DFT results

BaSr₃Ni₄Si₄ (I4mm, no. 107), +2.25% equibiaxial strain in (100), other strain components zero by r²SCAN (remark: without LO-TO splitting) => top optical phonon 348 cm⁻¹